Simulation summary

Task: estimate the r2SCAN+rVV10 result for FeInIrS5 (C2/m, monoclinic) (remark: the magnetic order is undecided).
Answer: largest atomic magnetic moment 3.41 Bohr magnetons, μ0M 0.02 T, unsigned degree of spin polarisation at EF 59 % and FM stabilisation energy against the most favourable competing order -281 meV per magnetic atom

Q: What does r2SCAN+rVV10 give for AgNbSiS4 (Amm2)?
A: The E_form is -0.82 eV/atom.

Q: What does r2SCAN give for WRe3 (P42/mmc, tetragonal)?
A: The E_form is 0.10 eV/atom.

Task: estimate the r2SCAN result for MoNiIrSi2 (P21/m, monoclinic).
Answer: volume 13.4 Å^3/atom

Q: What does r2SCAN give for Cu2Ga5O2N (P21/c)?
A: The E_form is -0.80 eV/atom.

Task: estimate the r2SCAN result for the Be2GaAl5Si2N10 (100) surface (P21, monoclinic).
Answer: E_surf 2.07 J/m2

Task: estimate the r2SCAN result for FeRuO4 (Cmmm, orthorhombic).
Answer: volume 10.3 Å^3/atom

Task: estimate the r2SCAN result for WMn3 (Cmcm, orthorhombic).
Answer: largest atomic magnetic moment 3.56 Bohr magnetons, μ0M 0.34 T, unsigned degree of spin polarisation at EF 43 % and FM stabilisation energy against the most favourable competing order -62 meV per magnetic atom

Q: What does r2SCAN+rVV10 give for Rb2TiSe2S (P-1, triclinic)?
A: The calculated band-gap energy is 1.47 eV.

Task: estimate the r2SCAN result for CuNi2Te4 (Fd-3m).
Answer: volume 22.5 Å^3/atom

Task: estimate the r2SCAN+U result for LaMnHfO5 (C2, monoclinic).
Answer: volume 12.3 Å^3/atom

Q: What does r2SCAN+rVV10 give for SnSiF (P2/c)?
A: The volumetric mass density is 4.69 g/cc, the decomposition energy ΔEd (compound minus competing phases) is 92 meV atom⁻¹, the E_coh per atom is 4.38 eV/atom and the DOS at EF is 0.19 per eV per atom.

Q: What does a test of r2SCAN+U's magnetic order (no splitting calculated) give for copper metaborate CuB2O4 (remark: not an altermagnet, but too close in energy to one to be ranked)?
A: The mean altermagnetic spin-splitting energy calculated with the HSE06 hybrid functional is 0.000 eV.

Q: What does r2SCAN+U give for Cs3Fe3Ru4O16 (P-43m, cubic)?
A: The calculated Eg (direct) is 1.60 eV.

Task: estimate the r2SCAN+rVV10 result for Ag2TiSnO6 (C2, monoclinic).
Answer: E_form -1.44 eV/atom

Task: estimate the r2SCAN+U result for CuNi2CrO6 (P-1, triclinic).
Answer: largest atomic magnetic moment 1.71 Bohr magnetons and μ0M 0.55 T